HSE06 on r2SCAN geometries predicts that an O atom (bonded to 2 Ga and 1 Zn; to 1 In, 2 Ga and 1 Zn without the defect; 3.70 Å from the defect) at an O vacancy holding one H (charge -1; as H on metal; the missing O was bonded to 1 In, 1 Ga and 1 Zn; nearest metals In at 2.0 Å, Zn at 2.1 Å, Ga at 2.6 Å, Ga at 3.2 Å and Zn at 3.5 Å) in amorphous indium gallium zinc oxide with an atomic ratio of In:Ga:Zn = 1:2:1 (remark: such values missed their lab check; a learned potential made the glass; metals trap two of the electrons, and in HSE06 such forms are almost never as stable as charge +1; includes a lasting rearrangement of the glass) has a ¹⁷O C_Q of 4.57 MHz.